Computed values

At the r²SCAN level, hexagonal TaWN2 [No. 187] shows a heat of formation of -0.72 eV per atom.

According to r²SCAN, hexagonal Y3N2Cl [No. 194] has a heat of formation of -1.83 eV per atom.

According to r²SCAN, rhombohedral NdBO3 [No. 167] has a heat of formation of -3.24 eV per atom.

According to r²SCAN, hexagonal CaIr6Si4 [No. 187] has a heat of formation of -0.81 eV per atom.